Simulation summary

r2SCAN ΔSCF predicts that a random atom in a-InGaZnO4 cooled at a rate of 270 × 10¹² K/s (defects: none) (remark: not checked against measurements; a learned potential made the glass) has a core-level O 1s binding-energy shift (relative to its element's mean in the defect-free film, mean over the 8 sites where it's bonded to 2 In and 1 Ga) of -0.07 eV, a core-level O 1s binding-energy shift (relative to its element's mean in the defect-free film, mean over the 3 sites where it's bonded to 2 In, 1 Ga and 1 Zn) of 0.21 eV, a core-level O 1s binding-energy shift (relative to its element's mean in the defect-free film, mean over the 3 sites where it's bonded to 2 In and 2 Zn) of 0.28 eV, a core-level O 1s binding-energy shift (relative to its element's mean in the defect-free film, mean over the 5 sites where it's bonded to 3 In and 1 Zn) of -0.09 eV, a core-level O 1s binding-energy shift (relative to its element's mean in the defect-free film, mean over the 5 sites where it's bonded to 1 In and 2 Ga) of 0.42 eV and a core-level O 1s binding-energy shift (relative to its element's mean in the defect-free film, mean over the 6 sites where it's bonded to 1 In, 1 Ga and 1 Zn) of -0.04 eV.